{"compound": "amorphous Ge18Sb6Te76", "method": "r2SCAN with HSE06's shift", "remark": "a learned potential made the glass; this method failed a lab check: Tauc gap, between like materials", "computed Tauc band gap [eV]": 0.641}
{"compound": "a-Ge0.35Te0.26Se0.21Ga0.18", "method": "r2SCAN with HSE06's shift", "remark": "a learned potential made the glass; this method failed a lab check: Tauc gap, between like materials", "computed Tauc band gap [eV]": 0.668}
{"compound": "a-Hf0.68Ti0.17Si0.15O2", "method": "r2SCAN with HSE06's shift", "remark": "a learned potential made the glass", "computed Tauc band gap [eV]": 4.393, "n (λ = 633 nm)": 2.059}
{"compound": "amorphous zirconium strontium oxynitride (Sr/(Zr+Sr) = 0.3, N/(N+O) = 0.2)", "method": "r2SCAN with HSE06's shift", "remark": "a learned potential made the glass", "computed Tauc band gap [eV]": 3.768, "n (λ = 633 nm)": 2.198}